Calculated properties

Ba2ZnO2Br2 (C2/m), on the lattice of Sr2ZnO2Br2; r2SCAN (remark: without LO-TO splitting); maximum zone-center phonon frequency (no LO-TO splitting) 731 cm^-1
As1 Bi1 P1 Sb1 Y4 (No. 10); r2SCAN (remark: without LO-TO splitting); maximum zone-center phonon frequency (no LO-TO splitting) 249 cm^-1
I1 La1 O4 P2 (No. 123); HSE06 (remark: doubtful; without LO-TO splitting); maximum zone-center phonon frequency (no LO-TO splitting) 532 cm^-1
Al1 Mo2 Ru4 Si5 (No. 139); PET-OMAD-S (machine-learned potential) (remark: without LO-TO splitting); maximum zone-center phonon frequency (no LO-TO splitting) 424 cm^-1